compound, method, work of separation [J/m2], shortest interatomic distance across the interface [Å], interface dipole potential step ΔV [eV]
Cm AlGa3N4(010) [wurtzite (11-20)] on R-3 MnTiO3(01-12), r²SCAN+rVV10, 2.73, 1.82, 0.39